r2SCAN gives VTiN in P4/nmm a phonon-limited resistivity at 300 K along the best direction in r2SCAN of 14.09 μΩ cm, a ratio of the highest to the lowest resistivity by direction in r2SCAN of 1.54, a phonon-limited resistivity at 77 K by Ziman's formula in r2SCAN of 0.97 μΩ cm, a rise of the phonon-limited resistivity with temperature at 300 K in r2SCAN of 0.452 % per K, a Drude lifetime of the electrons at 300 K in r2SCAN of 13.2 fs and a plasma energy in r2SCAN of 4.81 eV.
r2SCAN gives Ga3Ir4Th2 in Cmce a phonon-limited resistivity at 300 K along the best direction in r2SCAN of 73.12 μΩ cm, a ratio of the highest to the lowest resistivity by direction in r2SCAN of 1.21, a phonon-limited resistivity at 77 K by Ziman's formula in r2SCAN of 15.96 μΩ cm, a rise of the phonon-limited resistivity with temperature at 300 K in r2SCAN of 0.347 % per K, a Drude lifetime of the electrons at 300 K in r2SCAN of 9.0 fs and a plasma energy in r2SCAN of 2.61 eV.
r2SCAN predicts that CaCu5-type Cu5La has a phonon-limited resistivity at 300 K along the best direction in r2SCAN of 14.48 μΩ cm, a ratio of the highest to the lowest resistivity by direction in r2SCAN of 2.28, a phonon-limited resistivity at 77 K by Ziman's formula in r2SCAN of 4.52 μΩ cm, a rise of the phonon-limited resistivity with temperature at 300 K in r2SCAN of 0.348 % per K, a Drude lifetime of the electrons at 300 K in r2SCAN of 8.0 fs and a plasma energy in r2SCAN of 5.14 eV.
r2SCAN gives ZnNi2Ge2 in P-3m1 a phonon-limited resistivity at 300 K along the best direction in r2SCAN of 8.93 μΩ cm, a ratio of the highest to the lowest resistivity by direction in r2SCAN of 1.39, a phonon-limited resistivity at 77 K by Ziman's formula in r2SCAN of 1.65 μΩ cm, a rise of the phonon-limited resistivity with temperature at 300 K in r2SCAN of 0.364 % per K, a Drude lifetime of the electrons at 300 K in r2SCAN of 19.3 fs and a plasma energy in r2SCAN of 4.80 eV.
r2SCAN predicts that orthorhombic NiGe has a phonon-limited resistivity at 300 K along the best direction in r2SCAN of 9.76 μΩ cm, a ratio of the highest to the lowest resistivity by direction in r2SCAN of 1.25, a phonon-limited resistivity at 77 K by Ziman's formula in r2SCAN of 1.61 μΩ cm, a rise of the phonon-limited resistivity with temperature at 300 K in r2SCAN of 0.366 % per K, a Drude lifetime of the electrons at 300 K in r2SCAN of 17.0 fs and a plasma energy in r2SCAN of 5.12 eV.
r2SCAN gives PdNiSi2 in P21/m a phonon-limited resistivity at 300 K along the best direction in r2SCAN of 14.83 μΩ cm, a ratio of the highest to the lowest resistivity by direction in r2SCAN of 1.14, a phonon-limited resistivity at 77 K by Ziman's formula in r2SCAN of 2.16 μΩ cm, a rise of the phonon-limited resistivity with temperature at 300 K in r2SCAN of 0.377 % per K, a Drude lifetime of the electrons at 300 K in r2SCAN of 11.6 fs and a plasma energy in r2SCAN of 5.19 eV.
r2SCAN predicts that MgPr2Si2 in P4/mbm has a phonon-limited resistivity at 300 K along the best direction in r2SCAN of 45.80 μΩ cm, a ratio of the highest to the lowest resistivity by direction in r2SCAN of 1.19, a phonon-limited resistivity at 77 K by Ziman's formula in r2SCAN of 7.25 μΩ cm, a rise of the phonon-limited resistivity with temperature at 300 K in r2SCAN of 0.371 % per K, a Drude lifetime of the electrons at 300 K in r2SCAN of 13.9 fs and a plasma energy in r2SCAN of 2.61 eV.